Simulation summary

crystal  space group  system  theory  remark  result
MgCd₃Ga₅  Fmm2  +3.6% shear strain between [100] and [001]  vdW-DF-cx  -  near-Fermi-level density of states (DOS, window half-width ≈ 0.2 eV) 0.362 states/eV per atom
Mn4RuGe  Cmmm  -  GGA-PBEsol  doubtful  near-Fermi-level density of states (DOS, window half-width ≈ 0.2 eV) 1.151 states/eV per atom; spin polarization around the Fermi energy -5.65 %; maximum local spin moment 2.140 Bohr magnetons
TiPSe  Immm  -  AM05  -  near-Fermi-level density of states (DOS, window half-width ≈ 0.2 eV) 0.145 states/eV per atom
W2ReSSe5  Cm  +3% biaxial strain in the (001) plane, other dimensions held  LDA  -  near-Fermi-level density of states (DOS, window half-width ≈ 0.2 eV) 0.555 states/eV per atom
Ta₅W₃  Im3̄m  -  LDA  -  near-Fermi-level density of states (DOS, window half-width ≈ 0.2 eV) 0.936 states/eV per atom
NbZrInAl  P4mm  -  GGA-PBEsol  -  near-Fermi-level density of states (DOS, window half-width ≈ 0.2 eV) 0.519 states/eV per atom
InCdSb  R3m  -  SOGGA  -  near-Fermi-level density of states (DOS, window half-width ≈ 0.2 eV) 0.431 states/eV per atom
Pd₅ZnBi  P4/mmm  +3% biaxial strain in the (001) plane  HSE  doubtful  near-Fermi-level density of states (DOS, window half-width ≈ 0.2 eV) 0.266 states/eV per atom
yttrium monobismuthide  Pm3̄m  -  SCAN  -  near-Fermi-level density of states (DOS, window half-width ≈ 0.2 eV) 0.969 states/eV per atom
Sn5SiC4  R3m  -  vdW-DF-cx  -  near-Fermi-level density of states (DOS, window half-width ≈ 0.2 eV) 0.356 states/eV per atom
TaCo₂  I4/mmm  -  GGA-PBEsol  -  near-Fermi-level density of states (DOS, window half-width ≈ 0.2 eV) 1.578 states/eV per atom; mean magnitude of the group velocity on the Fermi surface 1.634 10⁵ m/s; spin polarization around the Fermi energy -72.29 %; maximum local spin moment 0.922 Bohr magnetons
LaZrN₂  R3̄m  +1.5% biaxial strain in the (0001) plane  WC  -  near-Fermi-level density of states (DOS, window half-width ≈ 0.2 eV) 0.274 states/eV per atom; mean magnitude of the group velocity on the Fermi surface 7.281 10⁵ m/s
InAl₂N₂As  P3m1  on the lattice of InAl2N2P  GGA-PBEsol  -  near-Fermi-level density of states (DOS, window half-width ≈ 0.2 eV) 0.140 states/eV per atom
Sr2PtO2F2  I4/mmm  -  GGA-PBEsol  -  near-Fermi-level density of states (DOS, window half-width ≈ 0.2 eV) 0.406 states/eV per atom
La₆Al₂NO  Fm3̄m  -3% biaxial strain in the (110) plane, other dimensions held  M11-L  doubtful  near-Fermi-level density of states (DOS, window half-width ≈ 0.2 eV) 0.450 states/eV per atom
Sr₂Ni₃  P3̄m1  -  HSE  -  near-Fermi-level density of states (DOS, window half-width ≈ 0.2 eV) 0.527 states/eV per atom; Voigt–Reuss–Hill shear modulus 17.08 GPa; modulus of elasticity (Hill average) 44.47 GPa; elastic stiffness constant C11 112.1 GPa; elastic stiffness constant C12 39.42 GPa; elastic stiffness constant C13 6.28 GPa